Simulation summary

Within r2SCAN+rVV10, S incorporated on the O sublattice (4-fold site) in tetragonal Zr3SiO8 (I-42m, no. 121) (1 in every 32 substituted) is found to have a substitution energy E_sub of 4.6 eV. the monoclinic Mn2Fe (100) surface (C2/m, no. 12) (4.3 Å thick layer) was studied in DFT-PBEsol, where its D(E) averaged from about 0.2 eV below to about 0.2 eV above EF equals 1.588 states/eV per atom. Within BEEF-vdW, Cl incorporated on the F sublattice (site 3 of 3) in monoclinic Pd2InF8 (C2/m, no. 12) (1 in every 24 substituted) is found to have a D(E) averaged from about 0.4 eV below to about 0.4 eV above EF of 0.257 states/eV per atom. Within DFT (LDA), a neutral Al antisite on the Mg site in cubic MgNi2Al (Fm-3m, no. 225) (32-atom cell, chemical potentials of the pure elements) (remark: doubtful: it includes the strain energy of another functional's geometry) is found to have an E_f of -1.1 eV. the hexagonal Mg3La3Ir2Au (10-10) surface (P-62m, no. 189) (13.1 Å thick layer) was studied in vdW-DF-cx, where its electron work function equals 1.7 eV. Cr incorporated on the Zn sublattice (4-fold site) in hexagonal Zn2Mo3O8 (P63mc, no. 186) (1 in every 4 substituted) was studied in DFT-HSE06 (remark: doubtful: it includes the strain energy of another functional's geometry), where its substitution energy E_sub equals 0.4 eV. Within optB88-vdW, a neutral H interstitial in tetragonal GeSiO4 (I41md, no. 109) (48-atom cell, chemical potentials of the pure elements) (remark: doubtful: it includes the strain energy of another functional's geometry) is found to have an E_f of 3.3 eV. A neutral Al antisite on the Na site in tetragonal sodium alanate (60-atom cell, chemical potentials of the pure elements) was studied in DFT-r2SCAN, where its E_f equals 3.3 eV. tetragonal LaPdZnGe2 (I-4m2, no. 119) was studied in optPBE-vdW, where its D(E) averaged from about 0.4 eV below to about 0.4 eV above EF equals 0.271 states/eV per atom. The (10-10) surface of Ru2RhAl3 (P-3m1) (7.3 Å film) was studied in DFT-r2SCAN, where its electron work function equals 4.4 eV. Within HSE12s, the monoclinic Ca2Ir2InSn3 (010) surface (Cm, no. 8) (10.8 Å thick layer) is found to have a calculated electronic band gap of 0.0 eV. Within DFT-HSE06, the cubic MgPtAgGa (110) surface (F-43m, no. 216) (11.1 Å thick layer) (remark: doubtful: it includes the strain energy of another functional's geometry) is found to have an E_surf of 0.9 J m⁻². Within r2SCAN+SOC, Ga incorporated on the In sublattice (site 3 of 3) in orthorhombic Ca2In8Sn (Cmmm, no. 65) (1 in every 24 substituted) (remark: doubtful: it includes the strain energy of another functional's geometry) is found to have a substitution energy E_sub of 0.3 eV. A neutral Pt monovacancy (site 2 of 5) in trigonal Pt5Se7Te3 (P3m1, no. 156) (45-atom host supercell) was studied in DFT (LDA), where its D(E) averaged from about 0.4 eV below to about 0.4 eV above EF equals 0.335 states/eV per atom. A neutral C monovacancy (next to 3 Ta and 3 Ti) in triclinic Ta3WTi2C6 (P-1, no. 2) (24-atom host supercell) was studied in r2SCAN+D3(BJ)-ATM, where its D(E) averaged from about 0.4 eV below to about 0.4 eV above EF equals 0.324 states/eV per atom. Within r2SCAN+D3(BJ)-ATM+SOC, As incorporated on the S sublattice in tetragonal Ag2CuSnS4 (I-4, no. 82) (x_As = 25%) is found to have a D(E) averaged from about 0.4 eV below to about 0.4 eV above EF of 0.513 states/eV per atom.